When the reaction cyclo[CH(O)CHCHCHCH]* → CHCHCHCHCHO* on Ni(111) is calculated with RPBE//rev-vdW-DF2 (remark: not checked against measurements), the reaction energy (each species adsorbed separately) is -0.14 eV. When the bond scission of adsorbed CH2C(O)CHCO that gives CHC(O)CHCO* and H* on ruthenium (10-11) is calculated with optB88-vdW//rev-vdW-DF2 (remark: not checked against measurements), the reaction energy (each species adsorbed separately) is 0.25 eV. We ran RPBE//rev-vdW-DF2 on the Langmuir–Hinshelwood step cyclo[CCHCH2CHCHCHCHCH](a) + O(a) → cyclo[CCCH2CHCHCHCHCH](a) + OH(a) over Cu(111) (remark: not checked against measurements) and found that its reaction energy (each species adsorbed separately) is -0.31 eV. When the reaction O-H* + MoCl5 → O-MoCl4* + HCl on a-HfO2 slab with 6.7 surface OH per nm² (lateral cell area: 1.19 nm²) is calculated with ωB97M-V//r2SCAN+rVV10 (remark: not checked against measurements; one patch of a glass that a learned potential made), the reaction energy (from the separated reactants to the separated products, with the surface annealed) is -2.46 eV.